{"compound": "CsCl-type CsAu", "space_group": "Pm-3m", "system": "-2.4% uniaxial strain along [001]", "method": "SevenNet-l3i5+D3(BJ) (machine-learned potential)", "strain energy E_s [meV/atom]": 1.304, "axial stress under uniaxial loading (tensile positive) [GPa]": -0.454}
{"compound": "In₃NPAs", "space_group": "Cm", "system": "uniaxial strain ∥ [001]: +1.6%", "method": "PBE+D3", "computed bandgap [eV]": 0.00}
{"compound": "BaSnO₂ (barium tin oxide)", "space_group": "P4mm", "method": "GGA-PBE", "computed minimum vertical band gap [eV]": 1.445}
{"compound": "Ru₃IrO₈ (ruthenium iridium oxide)", "space_group": "C2/m", "method": "GFN1-xTB (tight binding)", "remark": "without LO-TO splitting", "highest phonon wavenumber at q = 0 (without LO–TO splitting) [cm⁻¹]": 557}